P2PbZn (I-42d, tetragonal) / LDA / elastic stiffness constant C44 52.44 GPa / maximum phonon frequency at Γ (simulation cell) 351.1 cm⁻¹ / Poisson's ratio (Voigt–Reuss–Hill average) 0.264 / polycrystalline longitudinal sound velocity 4.496 km s⁻¹ / shear sound speed (polycrystalline) 2.547 km s⁻¹ / elastic-constant Debye temperature TD 298.5 K
HfZrNb2V4Ge4 (I4mm) / PET-OMat-S (machine-learned potential) / elastic stiffness constant C44 89.19 GPa / Poisson's ratio (Voigt–Reuss–Hill average) 0.341 / polycrystalline longitudinal sound velocity 5.425 km s⁻¹ / shear sound speed (polycrystalline) 2.667 km s⁻¹ / elastic-constant Debye temperature TD 352.5 K
ZnTl2SiP4 (I-42m) / MACE-MPA-0+D3(BJ) (machine-learned potential) / elastic stiffness constant C44 33.93 GPa / Poisson's ratio (Voigt–Reuss–Hill average) 0.345 / polycrystalline longitudinal sound velocity 4.519 km s⁻¹ / shear sound speed (polycrystalline) 2.198 km s⁻¹ / elastic-constant Debye temperature TD 260.2 K
Ti3Mo3IrAl (R3) / PET-MAD-S 1.6 (machine-learned potential) / elastic stiffness constant C44 99.24 GPa / Poisson's ratio (Voigt–Reuss–Hill average) 0.294 / polycrystalline longitudinal sound velocity 5.780 km s⁻¹ / shear sound speed (polycrystalline) 3.122 km s⁻¹ / elastic-constant Debye temperature TD 416.7 K
CdHg2Se6Zn3 (P3m1, trigonal) / PBEsol / elastic stiffness constant C44 16.91 GPa / Poisson's ratio (Voigt–Reuss–Hill average) 0.347 / polycrystalline longitudinal sound velocity 3.565 km s⁻¹ / shear sound speed (polycrystalline) 1.726 km s⁻¹ / elastic-constant Debye temperature TD 196.5 K
B2CaPt6 (P6/mmm, hexagonal) / SevenNet-0 (machine-learned potential) / elastic stiffness constant C44 4.69 GPa / Poisson's ratio (Voigt–Reuss–Hill average) 0.428
Ga2GeSe (I-42d, tetragonal) / PET-MAD-S 1.6 (machine-learned potential) / elastic stiffness constant C44 38.50 GPa / Poisson's ratio (Voigt–Reuss–Hill average) 0.284 / polycrystalline longitudinal sound velocity 4.466 km s⁻¹ / shear sound speed (polycrystalline) 2.452 km s⁻¹ / elastic-constant Debye temperature TD 283.2 K
HfN2Y (R-3m, rhombohedral) / PET-OMAD-S (machine-learned potential) / elastic stiffness constant C44 171.0 GPa / Poisson's ratio (Voigt–Reuss–Hill average) 0.202 / polycrystalline longitudinal sound velocity 6.413 km s⁻¹ / shear sound speed (polycrystalline) 3.918 km s⁻¹ / elastic-constant Debye temperature TD 554.0 K
ordered Cs1.5Li1.5P (R-3m, rhombohedral) / MACE-MPA-0 (machine-learned potential) / elastic stiffness constant C44 10.18 GPa / Poisson's ratio (Voigt–Reuss–Hill average) 0.342 / polycrystalline longitudinal sound velocity 2.892 km s⁻¹ / shear sound speed (polycrystalline) 1.419 km s⁻¹ / elastic-constant Debye temperature TD 148.8 K
Ca2Ga3Mg (R-3m, rhombohedral) / PET-MAD-S 1.6 (machine-learned potential) / elastic stiffness constant C44 27.89 GPa / Poisson's ratio (Voigt–Reuss–Hill average) 0.222 / polycrystalline longitudinal sound velocity 4.621 km s⁻¹ / shear sound speed (polycrystalline) 2.764 km s⁻¹ / elastic-constant Debye temperature TD 325.2 K
B6MoTi2 (P6/mmm, hexagonal) / MACE-MPA-0 (machine-learned potential) / elastic stiffness constant C44 282.7 GPa / Poisson's ratio (Voigt–Reuss–Hill average) 0.157 / polycrystalline longitudinal sound velocity 10.76 km s⁻¹ / shear sound speed (polycrystalline) 6.863 km s⁻¹ / elastic-constant Debye temperature TD 1095 K
IrMoTiV (F-43m, cubic) / PBEsol / elastic stiffness constant C44 99.24 GPa / Drude ħω_p (rms average over x, y and z) 3.152 eV / mean ρ0 × λ over crystal directions 22.97 10⁻¹⁶ Ω m² / Poisson's ratio (Voigt–Reuss–Hill average) 0.292 / polycrystalline longitudinal sound velocity 6.047 km s⁻¹ / shear sound speed (polycrystalline) 3.276 km s⁻¹
WIr4Al5 (P4/mmm) / MACE-MPA-0 (machine-learned potential) / elastic stiffness constant C44 124.0 GPa / Poisson's ratio (Voigt–Reuss–Hill average) 0.334 / polycrystalline longitudinal sound velocity 5.329 km s⁻¹ / shear sound speed (polycrystalline) 2.658 km s⁻¹ / elastic-constant Debye temperature TD 370.2 K
IrRu2Si3 (P4/mmm, tetragonal) / PET-OMat-S (machine-learned potential) / elastic stiffness constant C44 76.98 GPa / Poisson's ratio (Voigt–Reuss–Hill average) 0.369
AsBa3Na3Sb2 (P-62m, hexagonal) / PET-OMat-S (machine-learned potential) / elastic stiffness constant C44 20.30 GPa / Poisson's ratio (Voigt–Reuss–Hill average) 0.235 / polycrystalline longitudinal sound velocity 3.417 km s⁻¹ / shear sound speed (polycrystalline) 2.012 km s⁻¹ / elastic-constant Debye temperature TD 203.7 K
stannite Cu2GeHgTe4 / PBEsol / elastic stiffness constant C44 29.59 GPa / Poisson's ratio (Voigt–Reuss–Hill average) 0.326 / polycrystalline longitudinal sound velocity 3.488 km s⁻¹ / shear sound speed (polycrystalline) 1.771 km s⁻¹ / elastic-constant Debye temperature TD 194.7 K
AlAuLiSc (F-43m, cubic) / PBEsol / elastic stiffness constant C44 90.32 GPa / Poisson's ratio (Voigt–Reuss–Hill average) 0.240 / polycrystalline longitudinal sound velocity 5.080 km s⁻¹ / shear sound speed (polycrystalline) 2.972 km s⁻¹ / elastic-constant Debye temperature TD 388.3 K
Cd2PdY3 (P4/mmm, tetragonal) / PET-OMat-S (machine-learned potential) / elastic stiffness constant C44 30.13 GPa / Poisson's ratio (Voigt–Reuss–Hill average) 0.330 / polycrystalline longitudinal sound velocity 3.823 km s⁻¹ / shear sound speed (polycrystalline) 1.927 km s⁻¹ / elastic-constant Debye temperature TD 220.8 K
CGe2Sn7 (R3m, rhombohedral) / PET-OMat-S (machine-learned potential) / elastic stiffness constant C44 18.28 GPa / Poisson's ratio (Voigt–Reuss–Hill average) 0.302 / Vickers hardness (empirical model) 2.949 GPa / polycrystalline longitudinal sound velocity 3.543 km s⁻¹ / shear sound speed (polycrystalline) 1.886 km s⁻¹ / elastic-constant Debye temperature TD 202.2 K
CdPb6Te7 (I4/mmm, tetragonal) / GFN1-xTB (tight binding) / elastic stiffness constant C44 10.78 GPa / Poisson's ratio (Voigt–Reuss–Hill average) 0.315 / polycrystalline longitudinal sound velocity 3.856 km s⁻¹ / shear sound speed (polycrystalline) 2.005 km s⁻¹ / elastic-constant Debye temperature TD 214.8 K
ordered BaTe0.25Se0.75 (R-3m, rhombohedral) / SevenNet-l3i5 (machine-learned potential) / elastic stiffness constant C44 18.01 GPa / Poisson's ratio (Voigt–Reuss–Hill average) 0.307 / polycrystalline longitudinal sound velocity 3.221 km s⁻¹ / shear sound speed (polycrystalline) 1.700 km s⁻¹ / elastic-constant Debye temperature TD 167.0 K
Al4V2Y (I4/mmm, tetragonal) / MACE-MPA-0 (machine-learned potential) / elastic stiffness constant C44 66.34 GPa / Poisson's ratio (Voigt–Reuss–Hill average) 0.227 / polycrystalline longitudinal sound velocity 6.860 km s⁻¹ / shear sound speed (polycrystalline) 4.076 km s⁻¹ / elastic-constant Debye temperature TD 522.1 K
C2Mo2Nb (R-3m, rhombohedral) / PET-OMAD-S (machine-learned potential) / elastic stiffness constant C44 25.44 GPa / Poisson's ratio (Voigt–Reuss–Hill average) 0.388 / polycrystalline longitudinal sound velocity 6.309 km s⁻¹ / shear sound speed (polycrystalline) 2.695 km s⁻¹ / elastic-constant Debye temperature TD 398.5 K
AlFeMo (P-3m1, trigonal) / MACE-MPA-0 (machine-learned potential) (remark: not the ground state) / elastic stiffness constant C44 48.63 GPa / maximum phonon frequency at Γ (simulation cell) 336.4 cm⁻¹ / enthalpy of mixing ΔH_mix from the P-3m1 end members Fe2Al and Mo2Al 103.4 meV per atom / Poisson's ratio (Voigt–Reuss–Hill average) 0.364 / polycrystalline longitudinal sound velocity 5.931 km s⁻¹ / shear sound speed (polycrystalline) 2.741 km s⁻¹